Within LDA, a neutral vacancy on the Ag sublattice (site 4 of 5) in Ag12InSn3 (space group P4/mmm) (32-atom host supercell, chemical potentials taken from the elemental phases) (remark: doubtful: it includes the strain energy of another functional's geometry) is found to have a defect formation energy of 0.77 eV.